Computed values

Crystal	Symmetry	Case	Method	Remark	Result
monoclinic HfO$_{2}$	P2$_{1}$/c, No. 14	W interstitial (W$_\text{i}$), in its lowest form at each charge	HSE06	the supercell may bias an open shell's anisotropy; not checked against measurements	slope of the formation energy with tensile biaxial strain in the (001) plane (charge +1, Fermi level at the valence band top) -86 meV/%; slope of the formation energy with tensile strain under uniaxial stress along [100] (charge +1, Fermi level at the valence band top) -70 meV/%
RuCp2 adsorbed on bare Re(0001)	-	coverage 0.95 per nm², intact	rev-vdW-DF2	the same calculation in r2SCAN+rVV10 missed its lab check; partly dissociated, with a bond stretched by over 18%; at best metastable, as a reacted form is lower in r2SCAN+rVV10	adsorption energy (negative if bound) -2.29 eV
bixbyite In$_{2}$O$_{3}$	-	Zn–Zn complex (ZnIn–ZnIn), in its lowest form at each charge	r2SCAN	the pair may not be bound; its two charges lie on unlike sites or axes; not checked against measurements	transition level above valence band (0/-2) 0.91 eV; pressure coefficient of the transition level's height above the valence band (0/-2) 2 meV/GPa; pressure coefficient of the transition level's depth below the conduction band (0/-2) 32 meV/GPa
antipolar o-ZrO$_{2}$ (Pbca) with 6.25% Nd cation substitution compensated by 1.56% vacancies on the O sublattice	-	clamped to the polar phase's (001) plane at 0% biaxial strain, in its own lowest orientation, one quasi-random Zr30Nd2O63 cell	HSE06 on r²SCAN+rVV10 geometries	not checked against measurements; 4f levels left out	theoretical band gap (counting any defect levels) 5.0 eV